DFT results

Compound; Case; Functional; Remark; Electric quadrupole coupling constant C_Q of the O-17 nucleus [MHz]; Quadrupolar asymmetry
amorphous InGaZnO4 of low density (5.24 g/cm³); "O atom (bonded to 1 In, 1 Ga and 1 Zn; 2.69 Å from the defect) at an O vacancy (charge 0; the missing O was bonded to 1 In, 1 Ga and 1 Zn; nearest metals In at 1.4 Å, Ga at 1.4 Å, Zn at 2.6 Å, Zn at 3.4 Å and Zn at 3.5 Å)"; DFT (r2SCAN); "such values missed their lab check; a learned potential made the glass"; 5.38; 0.13